Simulation summary

Formula & System & Functional & Remark & Adsorption energy of the reacted state relative to the gas-phase molecule (negative if exothermic) [eV] \\
\hline
Hf(NMe2)4 adsorbed on Pt(111), with a quarter layer of O in fcc hollows (2×2) & coverage 0.94 per nm², reacted: split into HfC8H23N4 (on O and Pt) and H (on Pt), 2 C-H bonds opened and 1 N-H bond formed & rev-vdW-DF2 & not checked against measurements; other products may be lower & -3.43 \\
SiH$_3$(NiPr$_2$) on the bare (10-10) surface of wurtzite ZnO & coverage 0.75 per nm², reacted: split into SiC6H16N (on O and Zn) and H (on Zn), 1 Si-H bond opened & rev-vdW-DF2//r2SCAN+rVV10 & not checked against measurements; other products may be lower & -2.22 \\
NF3 adsorbed on bare GaN(10-10) & coverage 1.01 per nm², reacted: split into N2 (with N from the surface, on Ga) and 3 × F (on Ga), 3 F-N bonds opened & r2SCAN+rVV10 & not checked against measurements; other products may be lower & -9.82 \\
NH$_2$ on Ge(111) terminated by one H atom per surface Ge atom & coverage 0.80 per nm², reacted: NH3 (with H from the surface, unbound) & ωB97M-V//r2SCAN+rVV10 & not checked against measurements; other products may be lower & -1.86 \\
W(NtBu)2(NMe2)2 adsorbed on bare rutile TiO2(110) & coverage 0.65 per nm², reacted: split into WC10H24N3 (on O and Ti) and C2H6N (on Ti), 1 W-N bond opened & rev-vdW-DF2//r2SCAN+rVV10 & not checked against measurements; depends on the slab's thickness; other products may be lower & -2.28 \\
trimethyl gallium adsorbed on the bare (110) facet of RuO$_2$ & coverage 0.85 per nm², reacted: split into GaC2H6 (on O and Ru) and CH3 (on O), 1 Ga-C bond opened & vdW-DF2 & the same calculation in r2SCAN+rVV10 missed its lab check; other products may be lower & -2.47 \\
B2H6 adsorbed on bare rutile SnO2(110) & coverage 0.78 per nm², reacted: split into B2H5 (on O) and H (on O), 2 B-H bonds opened & rev-vdW-DF2//r2SCAN+rVV10 & not checked against measurements; electrons probably enter the slab's conduction band, so it's sensitive to the cell and method; depends on the slab's thickness; other products may be lower & -4.04 \\
hexafluorobutadiene adsorbed on bare TiN(111), ending in Ti & coverage 1.08 per nm², reacted: split into 5 × F (on Ti) and C4F (on Ti), 5 C-F bonds opened & vdW-DF2 & the same calculation in r2SCAN+rVV10 missed its lab check; other products may be lower & -20.59 \\